Q: What does r2SCAN meta-GGA give for a Si dangling bond (backed by three Si, a model of the Pb1 centre) near the interface of Si(001)/Si$_{4}$O$_{5}$N$_{2}$ system (1.0 Å into the Si from interface 2, total charge +1, reaction: Si-H → bare Si + H in a nearby bond) (remark: one path at one site in one model; the products have a lower arrangement; the same calculation in HSE06 missed its lab check)?
A: The E$_{a}$,rev is 0.18 eV.

Task: estimate the rev-vdW-DF2//r2SCAN+rVV10 result for the etch step (*Si)2(*SiI)SiI + I(g) → (*Si)2SiI2 + *SiI• (I• breaking the Si-Si dimer bond) on I-terminated Si(100)-(2×1), one I per dimer atom (surface unit cell of 1.18 nm²) (remark: r2SCAN+rVV10 missed its lab check on barriers; a higher saddle may lie on the way; a ligand bridges two atoms, which the equation doesn't show; includes the strain of a crowded layer; its electronic state is in doubt; semilocal DFT tends to lower or remove radicals' barriers; the saddle may be that of another motion).
Answer: reverse reaction barrier 0.13 eV

Q: What does r2SCAN meta-GGA give for near-interface regular oxygen atom, a-Al$_{2}$O$_{3}$ on a-InGaZn$_{4}$O$_{7}$ (6.7 Å into the amorphous InGaZn4O7 from interface 2, total charge +1, reaction: O-H → H on another O, sought towards the channel's middle) (remark: one path at one site in one model; the products have a lower arrangement; not checked against measurements)?
A: The E$_{a}$,rev is 0.59 eV and the E$_{FS}$ − E$_{IS}$ is 0.29 eV.

Q: What does RPBE//r2SCAN+rVV10 give for the reaction O-SiMe3* + SiH2Cl2 → O-SiH2Cl* + SiMe3Cl (inhibitor's displacement; following O-H* + SiMe3(NMe2) → O-SiMe3* + HNMe2; the grafted Si is bonded to one O of the surface) on hydroxylated α-cristobalite SiO$_{2}$(101) with 4.9 single silanols per nm² (surface cell area 1.63 nm²) (remark: not checked against measurements; other bonds change too)?
A: The E$_{a}$,rev (from adsorbed products) is 2.64 eV.

Task: estimate the HSE06 hybrid DFT result for a regular Al-O bond near the interface of Al2O3 on cation-terminated In0.5Ga0.5As(001) (1.3 Å into the amorphous Al2O3 from interface 1, the upper cation-terminated (001) face of In0.5Ga0.5As against Al2O3, total charge 0, reaction: among the atoms of Al-O + H2, a step that breaks Ga-O, O-Al, O-Al and H-H and forms Ga-H, In-O and O-H) (remark: one path at one site in one model; a more direct path may be much lower; not checked against measurements).
Answer: E$_{a}$,rev 0.89 eV

Task: estimate the r2SCAN meta-GGA result for O-vacancy defect near the interface of an amorphous SiO$_{2}$ film on amorphous InGaZnO$_{4}$ (1.2 Å into the amorphous InGaZnO4 from interface 2, total charge +1, reaction: H in the O vacancy → the vacancy + H on a nearby anion) (remark: one path at one site in one model; the products have a lower arrangement; not checked against measurements).
Answer: E$_{a}$,rev 0.86 eV and E$_{FS}$ − E$_{IS}$ 0.14 eV

Q: What does RPBE//r2SCAN+rVV10 give for the etch step (*N)SiF3 + PF5(g) → *N(PF4) + SiF4(g) (PF5 breaking the last Si-N back bond; once the site has reacted with 2 HF; the site also has a dative bond) on β-Si3N4(0001) with 6.0 NH2 and 6.0 NH per nm² (1.50 nm² cell) (remark: r2SCAN+rVV10 missed its lab check on barriers; a higher saddle may lie on the way; other bonds change too; the by-product is still bonded; the reference surface relaxed to a lower form)?
A: The reverse activation barrier relative to the adsorbed products is 1.38 eV.

Task: estimate the rev-vdW-DF2//r2SCAN+rVV10 result for the etch step *In + *OH + HF(g) + HF(g) → *In-F + HF(g) + H2O(g) (HF turning OH into H2O, with a second HF as the proton's relay, with its F going to In) on a-InGaZnO$_{4}$ with 6.9 OH/nm² (surface unit cell of 1.16 nm²) (remark: not checked against measurements; a higher saddle may lie on the way; one patch of a glass that a learned potential made; the saddle covers only a later part of the step; the saddle covers only part of the step; the surface is metastable, as it has a lower form).
Answer: reverse activation barrier relative to the adsorbed products 0.02 eV

Q: What does HSE06 hybrid DFT give for O-vacancy defect near the interface of an amorphous HfO$_{2}$ film on amorphous SiO$_{2}$ (2.0 Å into the amorphous HfO2 from interface 1, total charge 0, reaction: among the atoms of the O vacancy + H2, a step that breaks Hf-H, Hf-O, Hf-H, Hf-O, Hf-O and Hf-H and forms Hf-O, Hf-H, Hf-O, Hf-O, Hf-O, Hf-O, Hf-H, Hf-H and O-Si) (remark: one path at one site in one model; a more direct path may be much lower; may include a change elsewhere in the stack; not checked against measurements)?
A: The E$_{a}$,rev is 0.63 eV.

Task: estimate the rev-vdW-DF2//r2SCAN+rVV10 result for the reaction Ge2H6(g) → GeH3* + GeH3* (dissociative adsorption; GeH3 goes to the Ge atom and GeH3 to the Si atom) at the two atoms of one dimer (bare Ge and bare Si) on otherwise H-terminated Ge(001)-(2×1) (surface cell area 2.56 nm²) (remark: r2SCAN+rVV10 missed its lab check on barriers; other bonds change too; the product isn't quite the equation's).
Answer: E$_{a}$,rev 1.12 eV

Task: estimate the RPBE result for a Si dangling bond (backed by two Si and one Ge, a model of the Pb1 centre) near the interface of SiO$_{2}$ on pseudomorphic Si$_{0.75}$Ge$_{0.25}$(001) with the in-plane lattice constant of Si (1.0 Å into the Si0.75Ge0.25 from interface 1, total charge 0, reaction: Si• + HF → Si-F + H) (remark: one path at one site in one model; a route with other bond changes is lower; an end point may not be fully relaxed; more than one step, with one saddle converged; not checked against measurements).
Answer: E$_{a}$,rev 1.03 eV

Q: What does HSE06 hybrid DFT give for an N dangling bond (backed by two Si) near the interface of nitrided SiO2 on Si(110) (0.3 Å into the amorphous SiO2 from interface 2, total charge +1, reaction: N-H + H in a bond of the channel → bare N + H2) (remark: one path at one site in one model; the atom ends bonded to another, not bare; a route with other bond changes is lower; not checked against measurements)?
A: The E$_{a}$,rev is 1.80 eV.